Calculated properties

DFT-PBEsol gives a neutral Pd vacancy (site 2 of 4) in Pd7Cu4In (space group P-1) (24-atom cell, from the pure elements) a formation enthalpy of 1.46 eV.

HISS predicts that hexagonal TiZnO3 (10-11) (slab thickness = 16.7 Å) has an ionization potential of 8.38 eV.